Calculated properties

At the r2SCAN level, MgPd₂Al₉ [I4₁/amd] shows a L* (CIELAB colour) of 88, an a* value of -1, a b* value of 1 and a chroma C* of 2.

At the r2SCAN level, Sc₆Ag₅In [Cmmm] shows a L* (CIELAB colour) of 69, an a* value of 3, a b* value of 0.00 and a chroma C* of 3.

According to r2SCAN, BaPtAuIn [R3m] has a L* (CIELAB colour) of 77, an a* value of 6, a b* value of 9 and a chroma C* of 11.

At the r2SCAN level, Ca₃Pd₂ [R3̄] shows a L* (CIELAB colour) of 78, an a* value of 5, a b* value of 8 and a chroma C* of 10.